{"compound": "Co2NiGe2", "space_group": "P3m1", "method": "r2SCAN meta-GGA", "ρλ product along [001] [10⁻¹⁶ Ω m²]": 18.69}
{"compound": "SrNi2In2", "space_group": "I4/mmm", "method": "r2SCAN meta-GGA", "ρλ product along [001] [10⁻¹⁶ Ω m²]": 13.34}
{"compound": "LaYCu2Ga2", "space_group": "P-3m1", "system": "on the lattice of LaYCu2Si2", "method": "DFT (PBEsol)", "ρλ product along [001] [10⁻¹⁶ Ω m²]": 12.15}
{"compound": "Ti2PtN", "space_group": "R-3m", "system": "on the lattice of Ti2RhN", "method": "DFT (PBEsol)", "ρλ product along [001] [10⁻¹⁶ Ω m²]": 40.48}
{"compound": "NiRhP", "space_group": "P4/nmm", "method": "r2SCAN meta-GGA", "ρλ product along [001] [10⁻¹⁶ Ω m²]": 35.02}
{"compound": "Co3LuB2", "space_group": "P6/mmm", "method": "DFT (PBEsol)", "ρλ product along [001] [10⁻¹⁶ Ω m²]": 4.636}
{"compound": "AuSb", "space_group": "I4/mmm", "method": "r2SCAN meta-GGA", "remark": "doubtful", "ρλ product along [001] [10⁻¹⁶ Ω m²]": 19.83}
{"compound": "Au2LaBaAs2", "space_group": "P-3m1", "method": "r2SCAN meta-GGA", "remark": "doubtful", "ρλ product along [001] [10⁻¹⁶ Ω m²]": 628.0}
{"compound": "InZnPt2Sr", "space_group": "I-4m2", "method": "r2SCAN meta-GGA", "ρλ product along [001] [10⁻¹⁶ Ω m²]": 13.30}
{"compound": "MgAgSr2", "space_group": "P4/mmm", "system": "in the Sr2AgZn lattice", "method": "r2SCAN meta-GGA", "ρλ product along [001] [10⁻¹⁶ Ω m²]": 12.42}
{"compound": "Ru3Zr2Si", "space_group": "R-3m", "method": "r2SCAN meta-GGA", "ρλ product along [001] [10⁻¹⁶ Ω m²]": 8.389}
{"compound": "Zn3Ni2Nb", "space_group": "P4/mmm", "method": "r2SCAN meta-GGA", "ρλ product along [001] [10⁻¹⁶ Ω m²]": 14.31}
{"compound": "LaSc2Ba", "space_group": "P4/mmm", "method": "DFT (PBEsol)", "ρλ product along [001] [10⁻¹⁶ Ω m²]": 27.96, "polycrystalline Poisson's ratio ν (Hill average)": 0.248, "polycrystalline longitudinal elastic wave velocity v_l [km s⁻¹]": 3.070, "transverse acoustic velocity v_T in polycrystalline form [km s⁻¹]": 1.776, "Debye temperature from elastic constants [K]": 185.1}
{"compound": "CaMgAu2Si", "space_group": "I-4m2", "system": "on the lattice of CaMgAu2Al", "method": "DFT (PBEsol)", "ρλ product along [001] [10⁻¹⁶ Ω m²]": 12.56}
{"compound": "Zn3AgCa2", "space_group": "R-3m", "method": "r2SCAN meta-GGA", "ρλ product along [001] [10⁻¹⁶ Ω m²]": 15.94}
{"compound": "SnMgZr4", "space_group": "I422", "system": "in the Zr4AlSn lattice", "method": "r2SCAN meta-GGA", "ρλ product along [001] [10⁻¹⁶ Ω m²]": 14.58}
{"compound": "HfNb3P2", "space_group": "I4mm", "method": "r2SCAN meta-GGA", "ρλ product along [001] [10⁻¹⁶ Ω m²]": 10.29}
{"compound": "LaZrPt2Ge2", "space_group": "P-3m1", "method": "r2SCAN meta-GGA", "ρλ product along [001] [10⁻¹⁶ Ω m²]": 16.92}
{"compound": "Zr2Pd3Si", "space_group": "R-3m", "method": "DFT (PBEsol)", "ρλ product along [001] [10⁻¹⁶ Ω m²]": 11.69}
{"compound": "Cu2YLaGe2", "space_group": "P-3m1", "method": "r2SCAN meta-GGA", "ρλ product along [001] [10⁻¹⁶ Ω m²]": 66.78}
{"compound": "ScY2MgN", "space_group": "P4/mmm", "method": "r2SCAN meta-GGA", "ρλ product along [001] [10⁻¹⁶ Ω m²]": 25.00}
{"compound": "BaGe3Si", "space_group": "I4mm", "method": "r2SCAN meta-GGA", "ρλ product along [001] [10⁻¹⁶ Ω m²]": 21.25}
{"compound": "GaAgZr4", "space_group": "I422", "method": "r2SCAN meta-GGA", "ρλ product along [001] [10⁻¹⁶ Ω m²]": 15.24}
{"compound": "nickel monoaluminide (NiAl)", "space_group": "P3m1", "method": "DFT (PBEsol)", "ρλ product along [001] [10⁻¹⁶ Ω m²]": 15.32}
{"compound": "GaLuY2N", "space_group": "P4/mmm", "system": "in the Y2ScGaN lattice", "method": "r2SCAN meta-GGA", "ρλ product along [001] [10⁻¹⁶ Ω m²]": 22.59}
{"compound": "ordered ZrNiGe0.5Si0.5", "space_group": "P4mm", "system": "in the Nb2Ni2GeSi lattice", "method": "r2SCAN meta-GGA", "ρλ product along [001] [10⁻¹⁶ Ω m²]": 17.88}
{"compound": "CuAsSe", "space_group": "P-3m1", "method": "DFT (PBEsol)", "ρλ product along [001] [10⁻¹⁶ Ω m²]": 27.45}
{"compound": "Pd2ZrLa", "space_group": "P4/mmm", "method": "DFT (PBEsol)", "ρλ product along [001] [10⁻¹⁶ Ω m²]": 11.66}
{"compound": "Cu3Hf2Sc", "space_group": "P4/mmm", "system": "in the ScHf2Rh3 lattice", "method": "DFT (PBEsol)", "ρλ product along [001] [10⁻¹⁶ Ω m²]": 12.08}
{"compound": "V2TiCN2", "space_group": "P-3m1", "system": "in the TiNb2CN2 lattice", "method": "r2SCAN meta-GGA", "ρλ product along [001] [10⁻¹⁶ Ω m²]": 11.72}
{"compound": "AuNb2Ti3", "space_group": "P4/mmm", "method": "r2SCAN meta-GGA", "ρλ product along [001] [10⁻¹⁶ Ω m²]": 15.42}
{"compound": "dihafnium sulfide (Hf2S)", "space_group": "P6_3/mmc", "method": "r2SCAN meta-GGA", "ρλ product along [001] [10⁻¹⁶ Ω m²]": 26.63}